With DFT-LDA, we obtain for Sr2PtZnN in P4/mmm a V/N of 21.1 Å³/atom.